CdS3SeZn3 (P3m1), neutral Zn monovacancy (V_Zn) (next to 4 S), 32-atom cell, from the pure elements; PBEsol; defect formation energy: 3.76 eV
ZrTa2 (Fd-3m), neutral Zr vacancy, 24-atom cell, Ta-rich; r2SCAN+SOC (remark: doubtful: it includes the strain energy of another functional's geometry); defect formation energy: 4.57 eV
Ba3Ti2InO9 (P-3m1), neutral Ba vacancy (site 1 of 2), 30-atom cell, from the pure elements; SevenNet-0 (machine-learned potential); defect formation energy: 8.94 eV
Sr4Pd5Zn3 (P-6m2), neutral Zn vacancy (site 1 of 2), 36-atom cell, from the pure elements; r2SCAN+SOC (remark: doubtful: it includes the strain energy of another functional's geometry); defect formation energy: 1.02 eV
BaPd2SbSn (P4/nmm), neutral Sn monovacancy (V_Sn), 30-atom cell, from the pure elements; PBEsol; defect formation energy: 2.16 eV
As2Ca3P (P-62m), neutral antisite As on the P sublattice (As_P), 36-atom cell, from the pure elements; PET-OMat-S (machine-learned potential); defect formation energy: 0.11 eV
As2HfMnO8 (I-4m2), neutral As monovacancy (V_As) (site 2 of 2), 36-atom cell, from the pure elements; HSE06 (remark: not the ground state; doubtful: it includes the strain energy of another functional's geometry); defect formation energy: 9.98 eV
CaO6PbTi2 (Amm2), neutral O interstitial (O_i), 40-atom cell, from the pure elements; MACE-MPA-0+D3(BJ) (machine-learned potential); defect formation energy: 0.75 eV
Cd3Mg3S4Te2 (Cm), neutral Mg interstitial (Mg_i), 36-atom cell, from the pure elements; r2SCAN+D3(BJ) (remark: doubtful: it includes the strain energy of another functional's geometry); defect formation energy: 0.96 eV
CaFe2PSi (I4mm), neutral Ca monovacancy (V_Ca), 25-atom cell, from the pure elements; r2SCAN+rVV10 (remark: doubtful: the cells may be in different spin or electronic states, so their differences needn't come from the stated change); defect formation energy: 2.53 eV
Cd6S5Se (R3), neutral S monovacancy (V_S) (site 3 of 3), 24-atom cell, from the pure elements; rev-vdW-DF2 (remark: doubtful: it includes the strain energy of another functional's geometry); defect formation energy: 2.71 eV
CuMn2Rh9 (P4/mmm), neutral Rh monovacancy (V_Rh) (site 3 of 4), 48-atom cell, from the pure elements; PET-OMat-S (machine-learned potential); defect formation energy: 1.74 eV
Mg14AgIn (P4/mmm), neutral Mg vacancy (site 5 of 5), 32-atom cell, from the pure elements; r2SCAN+SOC (remark: doubtful: it includes the strain energy of another functional's geometry); defect formation energy: 0.86 eV
ZrNi4P2 (P42/mnm), neutral Ni-on-P antisite, 28-atom cell, from the pure elements; r2SCAN+rVV10; defect formation energy: 3.06 eV
AlAs4Ga3 (R3m), neutral Al monovacancy (V_Al) (site 1 of 2), 48-atom cell, from the pure elements; PBEsol (remark: doubtful); defect formation energy: 3.59 eV
BaLaAgS3 (P21/m), neutral S vacancy (6-fold site), 24-atom cell, from the pure elements; PBEsol; defect formation energy: 3.43 eV